DFT results

formula & space group & theory & theoretical band gap with spin-orbit coupling [eV] \\
\hline
SrLa4AcGa5HfO18 & P3 & HSE06 & 5.58 \\
BiGaGe$_{10}$O$_{24}$ & Cmm2, #35 & HSE06 & 2.03 \\
Cd7SnTe8 & F-43m & HSE06 & 0.11 \\